DFT results

With r2SCAN+rVV10 shifted to the HSE06 gap, we obtain for Ga2P6Sr5 [Pbam, orthorhombic] a calculated absorption onset energy minus bandgap of 0.80 eV, a direct absorption edge (α = 10 μm⁻¹) of 2.21 eV, an α_direct at λ = 589 nm of 7.5 per μm and an ideal solar cell efficiency η (thickness L = 0.5 μm, direct absorption) of 14.0 %.
With r2SCAN+U shifted to the HSE06 gap, we obtain for CrMnO6Tl [C2, monoclinic] a calculated absorption onset energy minus bandgap of 0.08 eV, a direct absorption edge (α = 10 μm⁻¹) of 1.41 eV, an α_direct at λ = 589 nm of 36 per μm and an ideal solar cell efficiency η (thickness L = 0.5 μm, direct absorption) of 31.1 %.
Calculations on anti-Ruddlesden-Popper OP2Sr4 [I4/mmm, tetragonal] with r2SCAN+rVV10 shifted to the HSE06 gap yield a calculated absorption onset energy minus bandgap of 0.07 eV, a direct absorption edge (α = 10 μm⁻¹) of 2.88 eV, an α_direct at λ = 589 nm of 3.0 per μm and an ideal solar cell efficiency η (thickness L = 0.5 μm, direct absorption) of 21.6 %.
Calculations on Cl4F2IrRb2 [C2/m, monoclinic] with r2SCAN+rVV10 shifted to the HSE06 gap yield a calculated absorption onset energy minus bandgap of 0.16 eV, a direct absorption edge (α = 10 μm⁻¹) of 1.88 eV, an α_direct at λ = 589 nm of 1.3 per μm and an ideal solar cell efficiency η (thickness L = 0.5 μm, direct absorption) of 12.5 %.
With r2SCAN+rVV10 shifted to the HSE06 gap, we obtain for AuBrS [P2_1/c, monoclinic] a calculated absorption onset energy minus bandgap of 0.10 eV, a direct absorption edge (α = 10 μm⁻¹) of 2.07 eV, an α_direct at λ = 589 nm of 13 per μm and an ideal solar cell efficiency η (thickness L = 0.5 μm, direct absorption) of 22.0 %.
With r2SCAN shifted to the HSE06 gap, we obtain for AlAs2LiNa2 [Ibam, orthorhombic] a calculated absorption onset energy minus bandgap of 0.31 eV, a direct absorption edge (α = 10 μm⁻¹) of 2.89 eV, an α_direct at λ = 589 nm of 0.00 per μm and an ideal solar cell efficiency η (thickness L = 0.5 μm, direct absorption) of 13.1 %.
With r2SCAN shifted to the HSE06 gap, we obtain for Cu2DyInO4 [P-3m1, trigonal] (remark: 4f levels left out) a calculated absorption onset energy minus bandgap of 1.18 eV, a direct absorption edge (α = 10 μm⁻¹) of 4.65 eV, an α_direct at λ = 589 nm of 0.00 per μm and an ideal solar cell efficiency η (thickness L = 0.5 μm, direct absorption) of 3.3 %.
With r2SCAN shifted to the HSE06 gap, we obtain for CaMgO4Pb [Imma, orthorhombic] a calculated absorption onset energy minus bandgap of 0.56 eV, a direct absorption edge (α = 10 μm⁻¹) of 3.89 eV, an α_direct at λ = 589 nm of 0.00 per μm and an ideal solar cell efficiency η (thickness L = 0.5 μm, direct absorption) of 2.5 %.
Calculations on CoGaS7Sm3 [P6_3, hexagonal] with r2SCAN shifted to the HSE06 gap (remark: 4f levels left out) yield a calculated absorption onset energy minus bandgap of 0.21 eV, a direct absorption edge (α = 10 μm⁻¹) of 3.43 eV, an α_direct at λ = 589 nm of 0.49 per μm and an ideal solar cell efficiency η (thickness L = 0.5 μm, direct absorption) of 18.1 %.
With r2SCAN shifted to the HSE06 gap + SOC, we obtain for C4H16I4N2O2Pb [P21/c] a calculated absorption onset energy minus bandgap of 0.00 eV, a direct absorption edge (α = 10 μm⁻¹) of 2.67 eV, an α_direct at λ = 589 nm of 3.1 per μm and an ideal solar cell efficiency η (thickness L = 0.5 μm, direct absorption) of 27.3 %.
Calculations on AuCCs5O5 [Pmm2, orthorhombic] with r2SCAN+rVV10 shifted to the HSE06 gap yield a calculated absorption onset energy minus bandgap of 0.64 eV, a direct absorption edge (α = 10 μm⁻¹) of 5.16 eV, an α_direct at λ = 589 nm of 0.00 per μm and an ideal solar cell efficiency η (thickness L = 0.5 μm, direct absorption) of 4.3 %.
Calculations on HPoY [P-6m2, hexagonal] with r2SCAN shifted to the HSE06 gap + SOC yield a calculated absorption onset energy minus bandgap of 0.21 eV, a direct absorption edge (α = 10 μm⁻¹) of 2.37 eV, an α_direct at λ = 589 nm of 6.3 per μm and an ideal solar cell efficiency η (thickness L = 0.5 μm, direct absorption) of 24.4 %.
Calculations on Cu2MgSe2 [Pnnm, orthorhombic] with r2SCAN shifted to the HSE06 gap yield a calculated absorption onset energy minus bandgap of 0.06 eV, a direct absorption edge (α = 10 μm⁻¹) of 2.89 eV, an α_direct at λ = 589 nm of 5.7 per μm and an ideal solar cell efficiency η (thickness L = 0.5 μm, direct absorption) of 31.0 %.
Calculations on RbMg4Sb2As [P4/mmm] with r2SCAN+rVV10 shifted to the HSE06 gap yield a calculated absorption onset energy minus bandgap of 0.12 eV, a direct absorption edge (α = 10 μm⁻¹) of 2.76 eV, an α_direct at λ = 589 nm of 1.7 per μm and an ideal solar cell efficiency η (thickness L = 0.5 μm, direct absorption) of 25.8 %.
With r2SCAN shifted to the HSE06 gap, we obtain for CuSSe2SmSr [Cmcm, orthorhombic] (remark: 4f levels left out) a calculated absorption onset energy minus bandgap of 0.71 eV, a direct absorption edge (α = 10 μm⁻¹) of 3.48 eV, an α_direct at λ = 589 nm of 0.00 per μm and an ideal solar cell efficiency η (thickness L = 0.5 μm, direct absorption) of 9.2 %.
With r2SCAN+rVV10 shifted to the HSE06 gap, we obtain for Cr2Se6TiTl2 [C2/m, monoclinic] a calculated absorption onset energy minus bandgap of 0.23 eV, a direct absorption edge (α = 10 μm⁻¹) of 1.28 eV, an α_direct at λ = 589 nm of 27 per μm and an ideal solar cell efficiency η (thickness L = 0.5 μm, direct absorption) of 22.7 %.